Simulation summary

Formula	System	Method	Remark	Result
SiO2(101) surface in the α-cristobalite phase with a silanol number of 4.9 OH/nm² (single silanols)	etch step (*O)3SiF + H2O(g) → (*O)2SiF(OH) + *OH (H2O breaking the Si-O back bond; biaxially strained by -2%), 1.57 nm² cell	HSE06-D3(BJ)//r²SCAN+rVV10	not checked against measurements	binding energy of the reactant to the surface (negative if bound) -0.66 eV; product energy relative to the separated reactants 0.04 eV; reaction energy from separated reactants to product at the most favorable site found -0.14 eV
(0001) face of beta-Si3N4 carrying 6.0 NH2 and 6.0 NH groups per square nanometer	etch step (*N)2(*NH)SiBr + HF(g) → (*N)2SiBrF···*NH2 (HF adding across the Si-N back bond (to *NH)), 1.50 nm² cell	HSE06-D3(BJ)//r²SCAN+rVV10	not checked against measurements	binding energy of the reactant to the surface (negative if bound) -0.76 eV